First-principles data

DyEr3 [P63/mmc], (0001) surface
functional: RPBE
energy of hydrogen adsorption with the revised Perdew–Burke–Ernzerhof (RPBE) functional: -0.93 eV

AlMn₈Ca₈Si₇O₃₂ [#1]
functional: hybrid DFT (HSE06)
remark: the magnetic order is undecided
highest magnetic moment on any atom: 4.28 μB
spontaneous magnetization: 0.15 T
energy of the lowest non-ferromagnetic order relative to the ferromagnetic state: -7 meV per magnetic atom